First-principles data

Crystal	Symmetry	Case	Theory	Remark	Result
interstitial H in amorphous InGaZnO4 of low density (4.75 g/cm³)	-	168-atom sample no. 8, Fermi level at the conduction band minimum, against ½H2	r²SCAN	a learned potential made the glass; not checked against measurements; includes a lasting rearrangement of the glass	energy of formation at the most favourable site as a hydroxyl group with two neighbouring trapped electrons (charge -1) -0.05 eV
the reaction H2* → 2 H* on Ru(0001) precovered with 2.5 (Cp) per nm²	-	1.59 nm² cell	RPBE//rev-vdW-DF2	the top lies below the separated reactants or products	reverse barrier referenced to the products adsorbed separately 0.84 eV; E_TS relative to the gas-phase reactant -0.23 eV
a-InZnO (In:Zn = 1:1)	-	In atom (neighbours O at 2.04, 2.05, 2.06 and 2.20 Å; nearest metal In at 3.05 Å; 2.26 Å from the defect) at an O vacancy (charge +1; the missing O was bonded to 4 In; nearest metals In at 2.1 Å, In at 2.3 Å, In at 2.4 Å, In at 2.4 Å and Zn at 3.3 Å)	LAK on r2SCAN geometries	not checked against measurements; a learned potential made the glass; it may ionize in a larger cell; the isotropic part lacks core polarization; this form is never the stable one in HSE06	a_iso(¹¹⁵In) 526 MHz; ¹¹⁵In A-tensor principal value (smallest by absolute value) 499 MHz; intermediate-magnitude principal value of the ¹¹⁵In hyperfine tensor 501 MHz; largest-magnitude principal value of the ¹¹⁵In hyperfine tensor 576 MHz
pseudomorphic Zr on TiN(111), with a full layer of O in the places of the next N	-	-	rev-vdW-DF2	the same calculation in r2SCAN+rVV10 missed its lab check on wetting; an idealized termination	incremental formation energy per atom of layer 1 vs. unstrained bulk metal (negative values indicate wetting) 0.44 eV; differential formation energy per atom of monolayer 2 (reference: unstrained bulk metal) -0.18 eV; differential formation energy per atom of monolayer 3 (reference: unstrained bulk metal) 0.09 eV; change in surface energy on adding the first monolayer, relative to the bulk metal 0.92 J m-2; mean adatom binding energy in the first ML, gas-phase atom reference (positive = bound) 5.91 eV
2×1-reconstructed Si(100) with both atoms of each dimer terminated by one H apiece	-	reaction butanal → C4H8O(H)* (in which the surface's Si-H bond parts, with what it took from the surface in brackets), 1.18 nm² supercell	optB88-vdW//r2SCAN+rVV10	not checked against measurements	adsorbed-product state energy with respect to the isolated reactants (with annealing of the surface) -1.89 eV
amorphous In-Ga-Zn oxide (In:Ga:Zn = 3:1:1)	-	O atom (bonded to 3 In; to 3 In and 1 Zn without the defect; 2.49 Å from the defect) at an O vacancy (charge +2; the missing O was bonded to 2 In and 1 Ga; nearest metals Ga at 1.9 Å, In at 2.2 Å, In at 2.2 Å, In at 3.4 Å and In at 3.8 Å)	HSE06 on r2SCAN geometries	such values missed their lab check; a learned potential made the glass; includes a lasting rearrangement of the glass	nuclear quadrupole coupling constant C_Q of ¹⁷O -3.12 MHz
molybdenite (MoS2)	P63/mmc, #194	Pd interstitial (Pd_i), Δμ_i = 0 for all elements, relative to the elemental phases	r2SCAN+rVV10 with HSE06 band edges	a lower state may be missing; not checked against measurements	formation energy ΔE_f with the Fermi level at the center of the bandgap 1.18 eV; most stable charge state with the Fermi level at midgap 0.00 e
isolated neutral Ca–Ag atom pair	-	lowest of the calculated electronic states	scalar-relativistic r2SCAN	-	ΔE from the lowest to the next-lowest electronic configuration found at R = 0.45 Å 0.46 eV; ΔE from the lowest to the next-lowest electronic configuration found at R = 0.5 Å 0.67 eV; ΔE from the lowest to the next-lowest electronic configuration found at R = 0.6 Å 0.04 eV; ΔE from the lowest to the next-lowest electronic configuration found at R = 1.2 Å 0.75 eV; ΔE from the lowest to the next-lowest electronic configuration found at R = 1.3 Å 0.48 eV; ΔE from the lowest to the next-lowest electronic configuration found at R = 1.4 Å 0.23 eV
wurtzite AlN with B on 8.33% of the cation sites, with the dopants confined to every second basal plane	-	stress-free, Al44B4N48 cell	LDA	the same calculation in r2SCAN+rVV10 missed its lab check	squared thickness-mode coupling factor k_t² 7.3 %
HfCl4 on beta-Si3N4 (10-10) having 4.5 NH2/nm² plus 4.5 NH/nm²	-	intact molecule, surface coverage 0.76 nm^-2	r2SCAN+rVV10	-	shortest interfacial Hf-N bond, adsorbate Hf to substrate N 2.30 Å; d_min(H···Cl) for N-H···Cl hydrogen bonds donated by the surface 2.38 Å; largest Δd(Hf-Cl) on adsorption 0.172 Å
gas-phase reaction Al(N(CH3)2)F2 → Al(N(CH3)2)F + F	-	-	CCSD(T)//PBE0-D3(BJ)	not checked against measurements	reaction enthalpy at 298 K 658.3 kJ/mol
4H-SiC	P63mc	Co on Si's site, 4H polytype, charge 0, spin 1/2, on the hexagonal site of Si, about Cs symmetry, nucleus: C with 3 Si at 1.88 to 1.90 Å and 1 Co at 1.93 Å, 1.93 Å from the atom with the most spin	HSE06	may be spin-contaminated	isotropic ¹³C hyperfine coupling constant -44.3 MHz; dipolar ¹³C hyperfine coupling constant T (A∥ = a_iso + 2T) -16.1 MHz; net unpaired spin inside the atomic Voronoi polyhedron -0.180 electrons; atomic s spin population ρ_s (PAW sphere) -0.010 electrons; p-orbital spin population in the atom's PAW sphere -0.108 electrons